Simulation summary

## Al5Ga3Sb4As4 (Cm, monoclinic)
MGGAC results
theoretical E_gap: 0.83 eV

## ordered MgS0.5Te0.5 (110) surface (I-42d, tetragonal), 8.6 Å film
HSE06 hybrid DFT results
theoretical E_gap: 3.45 eV

## FeCoAu4 (Pm, monoclinic)
DFT (PBEsol) results
theoretical E_gap: 0.00 eV

## Ag2SiSe3 (Cmc21)
HISS results
theoretical E_gap: 2.03 eV

## Ti3Ga2N (P4132), (001) surface, 6.8 Å film
DFT (PBEsol) results
theoretical E_gap: 0.00 eV

## CaHg, (110) film, about 10 Å thick
DFT (PBEsol) results
theoretical E_gap: 0.00 eV

## CdZn3Se2Te2 (R3m)
r²SCAN+D4 results
theoretical E_gap: 1.09 eV

## NdBr3 (Cmcm), sheet, 1 layer
mTASK results
theoretical E_gap: 0.91 eV

## VIr8Ni2 (100) surface (C2/m, monoclinic), 6.5 Å film
DFT (PBEsol) results
theoretical E_gap: 0.00 eV

## RhPtPd2Ga2, slab cut parallel to the (110) plane, about 7 Å thick (on the ordered crystal's own axes), with Sn for the outermost Ga
HSE06 hybrid DFT results
theoretical E_gap: 0.00 eV

## In2SnTeO8 (010) surface (Cmmm, orthorhombic), 3.5 Å film
HSE06 hybrid DFT results
theoretical E_gap: 2.44 eV

## Co3Pd (I4/mmm)
r2SCAN meta-GGA results
theoretical E_gap: 0.00 eV

## CaLa2RhS5O (P1, triclinic)
HSE06 hybrid DFT results
remark: doubtful: the cells may be in different spin or electronic states, so their differences needn't come from the stated change
theoretical E_gap: 0.00 eV

## wurtsalt ZnZrN2 (P3m1), (11-20) surface, 4.9 Å film
HISS results
theoretical E_gap: 3.20 eV

## Hf2NiC (Cmcm), (001) surface, 5.1 Å film
DFT (PBEsol) results
theoretical E_gap: 0.00 eV

## Y2Pd2Ga (100) surface (P4/mbm, tetragonal), 11.2 Å film
HSE06 hybrid DFT results
theoretical E_gap: 0.00 eV